{"formula": "intermetallic Y5Ir2Zn", "sg": "I4/mcm", "case": "193Ir Mössbauer effect", "xc": "r2SCAN", "isomer shift against Ir metal (Ir) [mm/s]": 2.53}
{"formula": "calcium tin iridium oxide (Ca2SnIrO6)", "sg": "P2_1/c", "case": "193Ir Mössbauer effect", "xc": "r2SCAN", "isomer shift against Ir metal (Ir) [mm/s]": -1.30}
{"formula": "yttrium iridium germanide (Y5Ir2Ge)", "sg": "I4/mcm", "case": "193Ir Mössbauer effect", "xc": "r2SCAN", "isomer shift against Ir metal (Ir) [mm/s]": 2.38}
{"formula": "La2IrCu3Ga4", "sg": "P-4m2", "case": "193Ir Mössbauer spectrum", "xc": "r2SCAN", "isomer shift against Ir metal (Ir) [mm/s]": 0.60}
{"formula": "Ni5Ir", "sg": "P-62m", "case": "193Ir Mössbauer spectrum", "xc": "r2SCAN", "isomer shift against Ir metal (Ir) [mm/s]": 0.99}
{"formula": "intermetallic Rh3IrCu", "sg": "P-1", "case": "193Ir Mössbauer effect", "xc": "r2SCAN", "isomer shift against Ir metal (Ir) [mm/s]": 0.76}
{"formula": "potassium thallium iridium fluoride (KTlIrF6)", "sg": "P-31c", "case": "193Ir Mössbauer effect", "xc": "r2SCAN", "isomer shift against Ir metal (Ir) [mm/s]": -1.67}
{"formula": "intermetallic Co3Ni4Ir", "sg": "C2/m", "case": "193Ir Mössbauer effect", "xc": "r2SCAN", "isomer shift against Ir metal (Ir) [mm/s]": 1.22}
{"formula": "lanthanum iridium antimonide (La6IrSb2)", "sg": "P-62m", "case": "193Ir Mössbauer effect", "xc": "r²SCAN+rVV10", "isomer shift against Ir metal (Ir) [mm/s]": 2.38}
{"formula": "intermetallic MgMnIr2", "sg": "P4/mmm", "case": "193Ir Mössbauer effect", "xc": "r2SCAN", "isomer shift against Ir metal (Ir) [mm/s]": 0.07}
{"formula": "intermetallic CrNi2Ir", "sg": "P4/mmm", "case": "193Ir Mössbauer effect", "xc": "r2SCAN", "isomer shift against Ir metal (Ir) [mm/s]": 1.22}
{"formula": "intermetallic Ba8Rh2Ir", "sg": "C2/m", "case": "193Ir Mössbauer effect", "xc": "r²SCAN+rVV10", "isomer shift against Ir metal (Ir) [mm/s]": 3.11}